{"compound": "HfZrO4", "space_group": "Cmmm", "system": "interstitial N", "method": "DD-RSH-CAM", "remark": "a lower state may be missing; a further charge may be stable; this method missed its lab check", "highest stable defect charge state [e]": 3, "minimum stable charge state [e]": -3}